Q: What does LDA give for Ga4Al6P5Sb5 [Cm] (remark: doubtful: it includes the strain energy of another functional's geometry)?
A: The ΔHf is -0.24 eV per atom.

Task: estimate the GGA-PBEsol result for Nb2NiAl3 [R-3m].
Answer: cell volume per atom 14.6 Å3/atom

Task: estimate the GGA-PBEsol result for Ta15Sc2Nb13C15 [Cm] (close pair).
Answer: density of states within about 0.4 eV of the Fermi energy 0.479 states/eV per atom and pair association energy (negative favors association) 0.148 eV

Task: estimate the r2SCAN+rVV10 result for the (100) facet of Pb3Sn2SSe4 [I4/mmm] (film 4.2 angstroms in thickness).
Answer: E_surf 0.30 J/m2

Task: estimate the LDA result for Co5Cu2 [R-3m].
Answer: total magnetic moment per atom 1.10 μB per atom

Q: What does r2SCAN+rVV10 give for aluminum substituting for cadmium (site 1 of 5) in Cd5HgS3Se3 [P3m1] (1/15 substitution) (remark: doubtful: it includes the strain energy of another functional's geometry)?
A: The substitution energy E_sub is -0.04 eV.

Task: estimate the HSEsol result for a slab model of the (10-10) surface of Cs2LaAgI6 (≈7 Å thick, I → Br substitution at the outermost I sites).
Answer: theoretical lowest direct bandgap 3.835 eV

Q: What does r2SCAN+rVV10 give for phosphorus substituting for oxygen (site 2 of 2) in Y3ScO6 [R-3] (1/24 substitution)?
A: The substitution energy E_sub is 7.00 eV.